Gd₃S₄ (space group I-43d) was studied in PBEsol+D3(BJ)+U, where its average DOS within approximately ±0.4 eV of the Fermi level equals 0.456 states/eV per atom, its spin polarization P close to the Fermi level equals 43.69 % and its largest local spin magnetic moment μ_spin equals 6.963 μB.
The (101) face of Zr₃Fe₂Cu (space group P4/mmm) (8.9 Å film) was studied in HSE06 (remark: doubtful: it includes the strain energy of another functional's geometry), where its surface energy per unit area equals 2.37 J/m2.